Computed values

When the formation of [Al(C2H4NO2)(H2O)4]²⁺ and 2 H2O from [Al(H2O)6]³⁺ and C2H4NO2⁻ in aqueous solution (ligand, in any protonation state: acetohydroxamate) is calculated with ωB97M-V/SMD//B3LYP-D4 with no outer waters (remark: this method missed its lab check; the method's mean absolute error on like measurements is 8.1 log units), the binding constant expressed as log10 K at 25 °C is 26.2 and the standard Gibbs energy of reaction (Δ_rG°) at 25 °C is -149.8 kJ mol⁻¹.